Computed values

[r2SCAN] BaBiO3 in Pm-3m: lowest plasma energy ħω_p over all polarisations = 4.06 eV, solar absorptance αs (flat surface) = 51 %, luminous transmittance T_lum at a film thickness of 20 nm = 92 %
[r²SCAN+rVV10] Cu₄Te₃Se in Pmm2, No. 25: lowest plasma energy ħω_p over all polarisations = 3.43 eV, solar absorptance αs (flat surface) = 40 %, −ε′/ε″ (633 nm) = 1.81, reflectance R at λ = 633 nm = 74 %
[PBEsol] SrHg₂Cd in Fm3̄m, No. 225, wavelength: 633, thickness: 10: lowest plasma energy ħω_p over all polarisations = 6.25 eV, reflectance R at λ = 633 nm = 79 %, −ε′/ε″ (633 nm) = 1.88, lightness index L* = 89, CIELAB a* = -5, b* = 23
[r²SCAN+rVV10] NaCuP in P63/mmc: lowest plasma energy ħω_p over all polarisations = 2.34 eV, solar absorptance αs (flat surface) = 43 %, −ε′/ε″ (633 nm) = 5.04, reflectance R at λ = 633 nm = 67 %
[PBEsol] MgAl2Ge3 in P2/m, wavelength: 300, thickness: 10: lowest plasma energy ħω_p over all polarisations = 8.34 eV, reflectance R at λ = 300 nm = 86 %, −ε′/ε″ (300 nm) = 3.24, lightness index L* = 93, CIELAB a* = 0.00, b* = 0.00
[r²SCAN+rVV10] YHCl in R-3m: lowest plasma energy ħω_p over all polarisations = 0.43 eV, solar absorptance αs (flat surface) = 70 %, −ε′/ε″ (633 nm) = 0.00, reflectance R at λ = 633 nm = 32 %
[r2SCAN] Sr2CrMoO6 in Fm-3m: lowest plasma energy ħω_p over all polarisations = 2.63 eV, solar absorptance αs (flat surface) = 73 %, −ε′/ε″ (633 nm) = 0.00, reflectance R at λ = 633 nm = 18 %
[r2SCAN] CsKAu in Pnma, No. 62, wavelength: 633, thickness: 10: lowest plasma energy ħω_p over all polarisations = 1.91 eV, width of the transparency window above the lowest plasmon = 0.00 eV, reflectance R at λ = 633 nm = 49 %, −ε′/ε″ (633 nm) = 0.70, lightness index L* = 65, CIELAB a* = 15
[r²SCAN+rVV10] NaTe in P63/mmc: lowest plasma energy ħω_p over all polarisations = 1.28 eV, solar absorptance αs (flat surface) = 58 %, −ε′/ε″ (633 nm) = 9.09, reflectance R at λ = 633 nm = 39 %, luminous transmittance in daylight (10 nm film) = 95 %, difference in %R between polarizations (λ = 633 nm) = 87 points
[r2SCAN] 1T-lithium titanium disulfide: lowest plasma energy ħω_p over all polarisations = 1.14 eV, solar absorptance αs (flat surface) = 68 %, −ε′/ε″ (633 nm) = 0.00, reflectance R at λ = 633 nm = 18 %, luminous transmittance in daylight (10 nm film) = 72 %, difference in %R between polarizations (λ = 633 nm) = 9 points
[PBEsol] Zr₃CN₂ in P3̄m1, No. 164, wavelength: 800, thickness: 10: lowest plasma energy ħω_p over all polarisations = 7.17 eV, second-highest principal plasma energy divided by the highest = 1, reflectance R at λ = 800 nm = 90 %, −ε′/ε″ (800 nm) = 4.69, lightness index L* = 64, CIELAB a* = 27
[PBE] YCBr in C2/m, No. 12, wavelength: 633, thickness: 10: lowest plasma energy ħω_p over all polarisations = 0.18 eV, width of the transparency window above the lowest plasmon = 0.00 eV, reflectance R at λ = 633 nm = 34 %, −ε′/ε″ (633 nm) = 0.00, lightness index L* = 56, CIELAB a* = 16
[PBEsol] Sr2PdSiC6 in P-6m2, wavelength: 633, thickness: 10: lowest plasma energy ħω_p over all polarisations = 1.00 eV, second-highest principal plasma energy divided by the highest = 1, reflectance R at λ = 633 nm = 64 %, −ε′/ε″ (633 nm) = 0.99, lightness index L* = 78, CIELAB a* = 2
[r²SCAN+rVV10] CaScTaN₃ in P3m1, No. 156: lowest plasma energy ħω_p over all polarisations = 2.00 eV, solar absorptance αs (flat surface) = 61 %, −ε′/ε″ (1550 nm) = 4.26, reflectance R at λ = 1550 nm = 69 %, luminous transmittance in daylight (10 nm film) = 54 %, difference in %R between polarizations (λ = 1550 nm) = 73 points
[PBEsol] Sr₂AlSi₂ in I4/mmm, No. 139, wavelength: 555, thickness: 10: lowest plasma energy ħω_p over all polarisations = 3.09 eV, second-highest principal plasma energy divided by the highest = 0.45, reflectance R at λ = 555 nm = 53 %, −ε′/ε″ (555 nm) = 0.46, lightness index L* = 78, CIELAB a* = 1
[PBEsol] Mg2TiPd3 in P-3m1, wavelength: 633, thickness: 10: lowest plasma energy ħω_p over all polarisations = 4.63 eV, second-highest principal plasma energy divided by the highest = 1, reflectance R at λ = 633 nm = 63 %, −ε′/ε″ (633 nm) = 0.50, lightness index L* = 80, CIELAB a* = 3
[PBEsol] Li₂CaMg₂Tl₅ in P4/mmm, No. 123, wavelength: 300, thickness: 10: lowest plasma energy ħω_p over all polarisations = 5.87 eV, second-highest principal plasma energy divided by the highest = 1, reflectance R at λ = 300 nm = 68 %, −ε′/ε″ (300 nm) = 1.49, lightness index L* = 91, CIELAB a* = 5
[PBE] LuNiP in P6̄m2, No. 187, wavelength: 633, thickness: 10: lowest plasma energy ħω_p over all polarisations = 4.13 eV, reflectance R at λ = 633 nm = 57 %, −ε′/ε″ (633 nm) = 0.26, lightness index L* = 74, CIELAB a* = 3, b* = 28
[PBEsol] PdGe₂ in Pnnm, No. 58, wavelength: 633, thickness: 10: lowest plasma energy ħω_p over all polarisations = 4.70 eV, reflectance R at λ = 633 nm = 53 %, −ε′/ε″ (633 nm) = 0.00, lightness index L* = 80, CIELAB a* = -2, b* = -2
[r2SCAN] LiAgSb in F4̄3m, No. 216: lowest plasma energy ħω_p over all polarisations = 6.13 eV, solar absorptance αs (flat surface) = 31 %, −ε′/ε″ (250 nm) = 0.18, reflectance R at λ = 250 nm = 47 %, luminous transmittance in daylight (10 nm film) = 83 %, difference in %R between polarizations (λ = 250 nm) = 0 points
[r²SCAN+rVV10] Tl₂HgGaTe₅ in Imm2, No. 44: lowest plasma energy ħω_p over all polarisations = 0.07 eV, solar absorptance αs (flat surface) = 56 %, −ε′/ε″ (633 nm) = 0.00, reflectance R at λ = 633 nm = 33 %
[r2SCAN] RbPt₂B₂ in C2/m, No. 12: lowest plasma energy ħω_p over all polarisations = 0.87 eV, solar absorptance αs (flat surface) = 69 %, −ε′/ε″ (633 nm) = 0.00, reflectance R at λ = 633 nm = 16 %, luminous transmittance in daylight (10 nm film) = 83 %, difference in %R between polarizations (λ = 633 nm) = 2 points
[PBEsol] Li₂Hg₃ in P4/mbm, No. 127, wavelength: 300, thickness: 10: lowest plasma energy ħω_p over all polarisations = 5.76 eV, second-highest principal plasma energy divided by the highest = 0.80, reflectance R at λ = 300 nm = 72 %, −ε′/ε″ (300 nm) = 1.98, lightness index L* = 88, CIELAB a* = 4
[r2SCAN] α-NaHg: lowest plasma energy ħω_p over all polarisations = 3.58 eV, solar absorptance αs (flat surface) = 27 %, −ε′/ε″ (800 nm) = 2.61, reflectance R at λ = 800 nm = 86 %, luminous transmittance in daylight (10 nm film) = 72 %, difference in %R between polarizations (λ = 800 nm) = 18 points
[r²SCAN+rVV10] Ti₄O₅ in I4/m, No. 87: lowest plasma energy ħω_p over all polarisations = 3.07 eV, solar absorptance αs (flat surface) = 25 %, −ε′/ε″ (633 nm) = 1.49, reflectance R at λ = 633 nm = 78 %, difference in %R between polarizations (λ = 633 nm) = 4 points
[PBEsol] SrNiCuSi in R3m, wavelength: 633, thickness: 10: lowest plasma energy ħω_p over all polarisations = 2.05 eV, reflectance R at λ = 633 nm = 55 %, −ε′/ε″ (633 nm) = 0.40, lightness index L* = 75, CIELAB a* = 2, b* = 4
[r2SCAN] ThIBr in P63/mmc: lowest plasma energy ħω_p over all polarisations = 0.12 eV, solar absorptance αs (flat surface) = 65 %, −ε′/ε″ (633 nm) = 0.00, reflectance R at λ = 633 nm = 23 %, luminous transmittance in daylight (10 nm film) = 69 %
[r2SCAN] LuN₆ in P6₃/m, No. 176: lowest plasma energy ħω_p over all polarisations = 0.99 eV, solar absorptance αs (flat surface) = 51 %, −ε′/ε″ (800 nm) = 2.03, reflectance R at λ = 800 nm = 70 %, luminous transmittance in daylight (10 nm film) = 53 %, difference in %R between polarizations (λ = 800 nm) = 13 points
[PBEsol] Nb₂SeS₃ in P3̄m1, No. 164, wavelength: 633, thickness: 200: lowest plasma energy ħω_p over all polarisations = 2.47 eV, second-highest principal plasma energy divided by the highest = 1, reflectance R at λ = 633 nm = 42 %, −ε′/ε″ (633 nm) = 0.00, lightness index L* = 65, CIELAB a* = 7
[r²SCAN+rVV10] NbMo2Si6 in Fmmm, wavelength: 2480, thickness: 10: lowest plasma energy ħω_p over all polarisations = 2.59 eV, reflectance R at λ = 2480 nm = 80 %, −ε′/ε″ (2480 nm) = 0.89, lightness index L* = 75, CIELAB a* = -4, b* = -2
[PBEsol] IrGaGe in F4̄3m, No. 216, wavelength: 800, thickness: 10: lowest plasma energy ħω_p over all polarisations = 6.78 eV, reflectance R at λ = 800 nm = 81 %, −ε′/ε″ (800 nm) = 1.76, lightness index L* = 76, CIELAB a* = -2, b* = -6
[r2SCAN] SrAgBr in P4/nmm, No. 129: lowest plasma energy ħω_p over all polarisations = 0.35 eV, solar absorptance αs (flat surface) = 46 %, −ε′/ε″ (633 nm) = 0.00, reflectance R at λ = 633 nm = 49 %, luminous transmittance in daylight (10 nm film) = 71 %